Tl6SI4 in P4/mnc was studied in DD-r2SCANH, where its calculated widest gap near the Fermi level equals 2.698 eV and its calculated gap between filled and empty levels equals 2.698 eV. In experiments on it, the band gap is 2.04 eV.